Simulation summary

the RPA on formation and cohesion (on r2SCAN's orbitals) predicts that Lu3AlN (Pm-3m) has a formation energy by the RPA of -0.87 eV per atom and a cohesive energy by the RPA of 4.90 eV per atom.
the study of doping limits (r2SCAN+rVV10, against HSE06's band edges) predicts that GeSiTe2Se2 (C2) has a p-type doping limit above the valence-band top of 0.11 eV.
r2SCAN predicts that W2NiPt3 (Pmma) has a shear modulus of 138 GPa and a Young's modulus of 360 GPa.
HSE06 predicts that LuYO3 (R-3) has a least vertical distance from the electrons' band to the next, near its edge, in HSE06, up to 5 eV of 1.54 eV.
r2SCAN predicts that Cu24Al7Sb (Pm-3m) has a bulk modulus of 147 GPa.
HSE06 gives LuWO5 (C2/c) a volume of 19 Å³/atom.
r2SCAN+U gives AlIrV2O8 (Cmm2) a largest atomic moment of 0.86 μB, a magnetisation of 0.00 T and a size of the spin polarisation at Fermi level of 0.00 %.
HSE06 gives NaAg2CuHf2O6 (C2/m) a theoretical band gap of 2.6 eV.
r2SCAN gives CsTb3Ni2Cu6Si6As2 (P-4m2) an energy above competing phases of 67 meV/atom and a states at Fermi level of 0.32 per eV per atom.
r2SCAN predicts that LiPd3H4 (Pm-3m) has a bulk modulus of 152 GPa.
r2SCAN gives Nd2LuPt2 (R-3) a formation energy of -1.1 eV/atom.
r2SCAN gives Mn3Al4Cr2O12 (I4_1/amd) a density of 4.46 g/cm³, an energy above competing phases of 1 meV/atom and a cohesive energy of 5.84 eV/atom.
r2SCAN+rVV10 predicts that GaB4As5 (I-4) has a density of 5.35 g/cm³, an energy above competing phases of 98 meV/atom and a cohesive energy of 4.44 eV/atom.
r2SCAN predicts that HfMnBi (P4/nmm) has a density of 10.51 g/cm³, a cohesive energy of 3.99 eV/atom and a states at Fermi level of 0.585 per eV per atom.
PBEsol predicts that MgB2C2 (Pbcn) has a shear modulus of 106 GPa and a Young's modulus of 260 GPa.
r2SCAN predicts that ReSbO5 (I-4) has a net magnetic moment of 0.0 μB/atom.
r2SCAN+rVV10 gives Ba2BeAlO3N (C2/m) a volume of 14 Å³/atom.
r2SCAN+rVV10 gives Ca2Y2Se5 (P-3m1) a theoretical band gap of 2.1 eV.
GW (G0W0 from r2SCAN) predicts that Na3BO3 (P2_1/c) has a theoretical band gap of 6.6 eV.
the study of doping limits (r2SCAN+rVV10, against HSE06's band edges) gives ZnAlPSe (P3m1) a p-type doping limit above the valence-band top of 0.76 eV, a n-type doping limit below the conduction-band bottom of 0.84 eV and a lower doping limit of 0.76 eV.
r2SCAN gives LaRuInH2 (P6_3/mmc) a formation energy of -0.5 eV/atom.
HSE06 gives YCuMg3S5 (C2/m) a theoretical band gap of 2.4 eV.
r2SCAN+U, scaled to measurement gives TlCdF3 (P4/nmm) an energy of Mn²⁺'s emission from r2SCAN+U of 2.14 eV.
r2SCAN+rVV10 gives HgIn6Te4 (P-1) a bulk modulus of 36 GPa.
HSE06 gives Ga7BN8 (Cm) a net magnetic moment of 0.0 μB/atom.
r2SCAN gives LaPaNi2Si2 (P-3m1) a formation energy of -0.7 eV/atom.
HSE06 predicts that Nb9O21(AsO4) (I-4) has a theoretical least direct gap of 3.83 eV.
HSE06 predicts that Cu6GeSi2S9 (Imm2) has a theoretical band gap of 0.8 eV.
r2SCAN+rVV10 gives Mg2BiI (I-42d) a net magnetic moment of 0.0 μB/atom.
r2SCAN predicts that a (110)-oriented surface of Mg2RhCuSb2 (I-42d) (remark: on (110), next to Mg and Rh) has an energy of H2's fragments side by side in r2SCAN of -0.58 eV.
the study of adsorption in HSE06+D4 (starting from r2SCAN's structures) gives a (110)-oriented surface of ZnIn2GeN4 (Pmn2_1) an adsorption energy of O by HSE06+D4 of 2.17 eV, an adsorption energy of S by HSE06+D4 of -0.91 eV and an adsorption energy of O less that of S by HSE06+D4 of 3.08 eV.
HSE06 predicts that LiBiO3 (R-3) has a formation energy of -1.1 eV/atom.